When the point defect Cd_Ga in Au₂GaSn₂ in Cmc2₁ (1 out of 6) is calculated with r2SCAN meta-GGA, the length of lattice vector a is 4.311 Å, the lattice parameter b is 13.12 Å, the c is 8.605 Å, the mean distance between the dopant and its 5 nearest neighbours is 2.793 Å and the relative change in volume per atom is 1.175 %.

When the point defect Ag_Mn in SrCaMnSe₃ in Cmcm (1 out of 6) is calculated with r2SCAN meta-GGA (remark: not the ground state), the length of lattice vector a is 4.197 Å, the lattice parameter b is 13.80 Å, the c is 11.06 Å, the mean distance between the dopant and its 4 nearest neighbours is 2.671 Å and the relative change in volume per atom is -0.662 %.